DFT results

- PbGeAs4Te8 [Cm]: rev-vdW-DF2 excess enthalpy over a mechanical mixture of R3m GeAs2Te4 and R3m PbAs2Te4 3.034 meV/atom